Simulation summary

Task: estimate the G0W0 from r2SCAN result for CaHgTi<sub>2</sub>O<sub>6</sub> in P4<sub>2</sub>/nmc.
Answer: theoretical difference between the direct and fundamental G0W0 band gaps without excitonic effects 0.00 eV